* RhCo4Pt3 intermetallic (space group No. 12), (010)-oriented surface, thickness t = 5.3 Å: MACE-MPA-0 (machine-learned potential) surface formation energy 2.12 J/m²
* molybdenum nickel boride MoNiB2 (space group No. 11), (010)-oriented surface, thickness t = 6.0 Å: DFT-PBEsol surface formation energy 3.44 J/m²